{"formula": "tetragonal Sc₃Ir₂Cu", "sg": "P4/mmm", "xc": "DFT-HSE06", "bulk modulus B [GPa]": 133}
{"formula": "monoclinic Sb₂O₂Se", "sg": "P2₁/m", "xc": "HSE06+D3(BJ)", "V/N [Å³/atom]": 21.0}